First-principles data

nickel monoaluminide (space group Pm$\bar{3}$m), randomly distributed Zn_Al substitutional defects, 11.8 per 100 lattice sites, or 24% of the Al sites
functional: LDA on PBEsol geometries
density of states at the Fermi level: 0.47 states/(eV atom)

Al3Hf (space group I4/mmm), free-standing 2.35 nm thick (112) film, D022 structure, 10 atomic layers
functional: PBEsol + non-self-consistent spin-orbit coupling on rescaled r2SCAN geometries
density of states at the Fermi level: 0.404 states/(eV atom)